Simulation summary

We ran r²SCAN+rVV10 on amorphous GeTeSeS (atomic ratio Ge:Te:Se:S = 27:24:39:10) (remark: a learned potential made the glass) and found that its density is 4.397 g/cm³, its Young's modulus is 17.5 GPa, its mean coordination is 2.56, its mean bond length is 2.441 Å and its formation energy is -0.131 eV/atom.
When amorphous GeSbSe (atomic ratio Ge:Sb:Se = 31:37:32) is calculated with r²SCAN+rVV10 (remark: a learned potential made the glass), the density is 5.353 g/cm³, the Young's modulus is 32.3 GPa, the mean coordination is 3.06, the mean bond length is 2.631 Å and the formation energy is -0.00772 eV/atom.
When amorphous Al–Ta–La–O (19.9 at.% Al, 11.3 at.% Ta, 4.3 at.% La and 64.5 at.% O) is calculated with DFT-r2SCAN (remark: a learned potential made the glass), the static dielectric constant is 14.5.
We ran r²SCAN with HSE06's shift on amorphous Sn52Zn32W16 oxide (remark: a learned potential made the glass) and found that its computed Tauc gap is 3.06 eV and its refractive index at 633 nm is 2.041.
We ran DFT-r2SCAN on amorphous Si–Mg–O–N (30.2 at.% Si, 9.5 at.% Mg, 41 at.% O and 19.3 at.% N) (remark: a learned potential made the glass) and found that its formation energy is -2.24 eV/atom.
When amorphous Zn–In–Al–O (23.7 at.% Zn, 15.2 at.% In, 5.8 at.% Al and 55.3 at.% O) is calculated with r²SCAN with HSE06's shift (remark: a learned potential made the glass), the refractive index at 633 nm is 2.037.
We ran r²SCAN with HSE06's shift on amorphous Al–Si–Ca–O (20 at.% Al, 11.4 at.% Si, 7.9 at.% Ca and 60.7 at.% O) (remark: a learned potential made the glass) and found that its computed Tauc gap is 6.12 eV and its refractive index at 633 nm is 1.621.
When amorphous In–Ga–Zn–O (16.7 at.% In, 15.9 at.% Ga, 9.2 at.% Zn and 58.2 at.% O) is calculated with r²SCAN+rVV10 (remark: a learned potential made the glass), the density is 6.062 g/cm³, the Young's modulus is 110 GPa, the mean coordination of the cations is 4.95, the mean bond length is 2.033 Å and the formation energy is -1.83 eV/atom.
When amorphous NiYW (atomic ratio Ni:Y:W = 51:39:10) is calculated with DFT-r2SCAN (remark: a learned potential made the glass), the density is 7.452 g/cm³, the mean coordination is 11.7, the mean bond length is 2.946 Å and the formation energy is -0.160 eV/atom.
We ran r²SCAN with HSE06's shift on amorphous Si–B–Zr–O–N (23.2 at.% Si, 9.4 at.% B, 6.7 at.% Zr, 34 at.% O and 26.7 at.% N) (remark: a learned potential made the glass) and found that its computed Tauc gap is 3.81 eV and its refractive index at 633 nm is 1.864.
We ran DFT-r2SCAN on amorphous Al–Y–Sc–O (14.4 at.% Al, 14 at.% Y, 11.6 at.% Sc and 60 at.% O) (remark: a learned potential made the glass) and found that its formation energy is -3.522 eV/atom.
We ran r²SCAN+rVV10 on amorphous Y–Zr–O (29 at.% Y, 9.2 at.% Zr and 61.8 at.% O) (remark: a learned potential made the glass) and found that its density is 5.183 g/cm³, its Young's modulus is 109 GPa, its mean coordination of the cations is 6.18, its mean bond length is 2.248 Å and its formation energy is -3.78 eV/atom.
We ran r²SCAN+rVV10 on amorphous Si–Zr–O (25.7 at.% Si, 7.7 at.% Zr and 66.7 at.% O) (remark: a learned potential made the glass) and found that its density is 2.885 g/cm³, its Young's modulus is 70.6 GPa, its mean coordination of the cations is 4.35, its mean bond length is 1.746 Å and its formation energy is -3.10 eV/atom.
We ran DFT-r2SCAN on amorphous Zr10Te90 oxide (remark: a learned potential made the glass) and found that its static dielectric constant is 23.5.
When amorphous Ta–Pb–O (25.2 at.% Ta, 5.9 at.% Pb and 68.9 at.% O) is calculated with DFT-r2SCAN (remark: a learned potential made the glass), the static dielectric constant is 20.7.
We ran DFT-r2SCAN on amorphous B61Mg39 oxide (remark: a learned potential made the glass) and found that its static dielectric constant is 6.14.
We ran r²SCAN with HSE06's shift on amorphous GeSiTe (atomic ratio Ge:Si:Te = 17:18:65) (remark: a learned potential made the glass; this method failed a lab check: Tauc gap, between like materials) and found that its computed Tauc gap is 0.696 eV.
When amorphous Si40C29H20N11 at 2.133 g/cm³ is calculated with DFT-r2SCAN (remark: a learned potential made the glass), the static dielectric constant is 8.10.
We ran r²SCAN with HSE06's shift on amorphous Al–La–O (28 at.% Al, 12 at.% La and 60 at.% O) (remark: a learned potential made the glass) and found that its refractive index at 633 nm is 1.807.
When amorphous Zn–In–Ga–O (28.8 at.% Zn, 11 at.% In, 5.9 at.% Ga and 54.2 at.% O) is calculated with DFT-r2SCAN (remark: a learned potential made the glass), the static dielectric constant is 13.7.
When amorphous Zr–Si–Al–O (18.2 at.% Zr, 10.3 at.% Si, 5.8 at.% Al and 65.7 at.% O) is calculated with r²SCAN+rVV10 (remark: a learned potential made the glass), the density is 4.199 g/cm³, the Young's modulus is 110 GPa, the mean coordination of the cations is 5.28, the mean bond length is 1.961 Å and the formation energy is -3.34 eV/atom.
We ran DFT-r2SCAN on amorphous Mo50Al29Ni21 (remark: a learned potential made the glass) and found that its density is 7.831 g/cm³, its mean coordination is 12.4, its mean bond length is 2.749 Å and its formation energy is -0.0319 eV/atom.
When amorphous Ti–Ta–Ba–Nb–O (18.9 at.% Ti, 7.4 at.% Ta, 5.7 at.% Ba, 1.7 at.% Nb and 66.3 at.% O) is calculated with r²SCAN with HSE06's shift (remark: a learned potential made the glass), the computed Tauc gap is 4.27 eV and the refractive index at 633 nm is 2.172.
When amorphous Zr–Mg–O (25.7 at.% Zr, 11.5 at.% Mg and 62.8 at.% O) is calculated with DFT-r2SCAN (remark: a learned potential made the glass), the static dielectric constant is 21.0.